Pd5 Te7 (#12) / r2SCAN+rVV10 / formation enthalpy -0.25 eV atom⁻¹
Co1 Fe4 O8 Zn1 (#216) / r2SCAN+U / formation enthalpy -1.65 eV atom⁻¹